DFT results

* gaseous CMe2, name: dimethylcarbon: ωB97X-D3(BJ) (remark: a ground state's spin is unsure) Hirshfeld charge of the carbon centre -0.11 e, Hirshfeld partial charge on each Me ligand 0.05 e